First-principles data

Task: estimate the ωB97X-D3(BJ) result for the gas-phase reaction Si(CH3)3(OCH3) + SiH3NHSiH3 → Si(CH3)3(N(SiH3)2) + CH3OH (second reactant: a molecular model of an imide bridge; surface modeled: silicon nitride).
Answer: activation entropy at 298 K and 1 bar (from separated reactants, singlet path) -209.4 J/(mol K) and zero-point contribution to the activation enthalpy (from separated reactants, singlet path) -1.7 kJ/mol

Q: What does ωB97X-D3(BJ) give for the gas-phase reaction HfCp2Cl2 + Si(OH)(NH2)3 → Hf(OSi(NH2)3)Cp2Cl + HCl (second reactant: a molecular model of a silanol on nitride; surface modeled: silicon nitride)?
A: The activation entropy at 298 K and 1 bar (from separated reactants, singlet path) is -196.7 J/(mol K) and the zero-point contribution to the activation enthalpy (from separated reactants, singlet path) is -2.6 kJ/mol.

Task: estimate the ωB97X-D3(BJ) result for the gas-phase reaction MoH2Cp2 + Si(NH2)4 → MoH(NH2)Cp2 + SiH(NH2)3 (second reactant: a molecular model of an amino group; surface modeled: silicon nitride).
Answer: activation entropy at 298 K and 1 bar (from separated reactants, singlet path) -190.6 J/(mol K) and zero-point contribution to the activation enthalpy (from separated reactants, singlet path) 9.3 kJ/mol

Q: What does ωB97X-D3(BJ) give for the gas-phase reaction SiCl3(CH2CH2CH3) + Si(NH2)3 → SiCl2(CH2CH2CH3) + SiCl(NH2)3 (second reactant: a molecular model of a K centre, which is a threefold Si with an unpaired electron; surface modeled: silicon nitride)?
A: The activation entropy at 298 K and 1 bar (from separated reactants, doublet path) is -191.2 J/(mol K) and the zero-point contribution to the activation enthalpy (from separated reactants, doublet path) is 5.7 kJ/mol.

Task: estimate the ωB97X-D3(BJ) result for the gas-phase reaction MoOF4 + SiCl(OSiH3)3 → MoOClF3 + SiF(OSiH3)3 (second reactant: a molecular model of a chloride; surface modeled: silica).
Answer: activation entropy at 298 K and 1 bar (from separated reactants, singlet path) -215.4 J/(mol K) and zero-point contribution to the activation enthalpy (from separated reactants, singlet path) 4.0 kJ/mol

Task: estimate the ωB97X-D3(BJ) result for the protonolysis reaction B(CH$_{3}$)$_{3}$(g) + HCOOH(g) → B(CH$_{3}$)$_{2}$(OCHO)(g) + CH$_{4}$(g).
Answer: activation entropy at 298 K and 1 bar (from separated reactants, singlet path) -194.3 J/(mol K) and zero-point contribution to the activation enthalpy (from separated reactants, singlet path) 2.7 kJ/mol

Q: What does ωB97X-D3(BJ) give for the gas-phase addition of H$_{2}$ to WO$_{2}$Cl$_{2}$ to form WH(O)(OH)Cl$_{2}$?
A: The activation entropy at 298 K and 1 bar (from separated reactants, singlet path) is -112.0 J/(mol K) and the zero-point contribution to the activation enthalpy (from separated reactants, singlet path) is 11.1 kJ/mol.

Task: estimate the ωB97X-D3(BJ) result for the gas-phase reaction CH3CH2SH + cyclo[CH2SiH2CH2SiH2] → CH3CH2SSiH2CH2SiH2CH3 (second reactant: a molecular model of a carbosilane ring of two Si; surface modeled: a low-k organosilicate).
Answer: activation entropy at 298 K and 1 bar (from separated reactants, singlet path) -173.9 J/(mol K) and zero-point contribution to the activation enthalpy (from separated reactants, singlet path) -1.9 kJ/mol

Q: What does ωB97X-D3(BJ) give for the gas-phase oxidative addition CoCp(CO) + CH3OH → CoH(CH3O)Cp(CO)?
A: The activation entropy at 298 K and 1 bar (from separated reactants, singlet path) is -184.7 J/(mol K) and the zero-point contribution to the activation enthalpy (from separated reactants, singlet path) is -2.6 kJ/mol.

Task: estimate the ωB97X-D3(BJ) result for the gas-phase oxidative addition of H2O to PtCl2(CO)2 to form PtH(OH)Cl2(CO)2.
Answer: activation entropy at 298 K and 1 bar (from separated reactants, singlet path) -140.9 J/(mol K) and zero-point contribution to the activation enthalpy (from separated reactants, singlet path) -1.9 kJ/mol

Q: What does ωB97X-D3(BJ) give for the gas-phase reaction MoO2Br2 + Si(OH)(OSiH3)3 → MoO2(OH)Br + SiBr(OSiH3)3 (second reactant: a molecular model of a lone silanol; surface modeled: silica)?
A: The activation entropy at 298 K and 1 bar (from separated reactants, singlet path) is -224.6 J/(mol K) and the zero-point contribution to the activation enthalpy (from separated reactants, singlet path) is 3.6 kJ/mol.

Q: What does ωB97X-D3(BJ) give for the gas-phase abstraction Al(CH3CH(CH3)O)(CH3)2 + OH → Al(CH3CH(CH3)O)(CH2)(CH3) + H2O?
A: The activation entropy at 298 K and 1 bar (from separated reactants, doublet path) is -164.1 J/(mol K) and the zero-point contribution to the activation enthalpy (from separated reactants, doublet path) is -0.4 kJ/mol.

Q: What does ωB97X-D3(BJ) give for the gas-phase reaction HF + SiH(NH2)3 → H2 + SiF(NH2)3 (second reactant: a molecular model of a hydride on nitride; surface modeled: silicon nitride)?
A: The activation entropy at 298 K and 1 bar (from separated reactants, singlet path) is -155.3 J/(mol K) and the zero-point contribution to the activation enthalpy (from separated reactants, singlet path) is 2.8 kJ/mol.

Q: What does ωB97X-D3(BJ) give for the gas-phase reaction Ru(EtCp)(dmpd) + Si(OH)4 → Ru(OSi(OH)3)(dmpd) + EtCpH (second reactant: a molecular model of a silanol, in a model with no Si-H; surface modeled: silica; EtCpH: 1-ethylcyclopentadiene, dmpd: 2,4-dimethylpentadienyl)?
A: The activation entropy at 298 K and 1 bar (from separated reactants, singlet path) is -182.9 J/(mol K) and the zero-point contribution to the activation enthalpy (from separated reactants, singlet path) is -9.7 kJ/mol.

Task: estimate the ωB97X-D3(BJ) result for gas-phase abstraction from Al(C$_{2}$H$_{5}$)$_{3}$ by OH to form Al(CH$_{3}$CH)(C$_{2}$H$_{5}$)$_{2}$ and H$_{2}$O.
Answer: activation entropy at 298 K and 1 bar (from separated reactants, doublet path) -143.7 J/(mol K) and zero-point contribution to the activation enthalpy (from separated reactants, doublet path) 0.4 kJ/mol

Q: What does ωB97X-D3(BJ) give for the gas-phase reaction Si(CH3)3(N(CH3)2) + Si(OH)(NH2)3 → Si(CH3)3(OSi(NH2)3) + HN(CH3)2 (second reactant: a molecular model of a silanol on nitride; surface modeled: silicon nitride)?
A: The activation entropy at 298 K and 1 bar (from separated reactants, singlet path) is -213.0 J/(mol K) and the zero-point contribution to the activation enthalpy (from separated reactants, singlet path) is 9.6 kJ/mol.